First-principles data

With r2SCAN+rVV10, we obtain for a surface Ru atom (bonded to 6 Al and 4 Ru, and to 2 C of the adsorbate; 0.2 Å above the adsorbate-free surface's top heavy atom; one of 2 alike) beside intact adsorbed hexafluorobutadiene on bare RuAl(110) (coverage 1.00 per nm²) (remark: at best metastable, as a reacted form is lower) a shortest bond length Ru-Al of 2.58 Å, a longest bond length Ru-Al of 2.74 Å, a shortest bond length Ru-Ru of 2.96 Å, a longest bond length Ru-Ru of 3.12 Å, a shortest bond length Ru-C (to the adsorbate) of 2.08 Å and a longest bond length Ru-C (to the adsorbate) of 2.15 Å.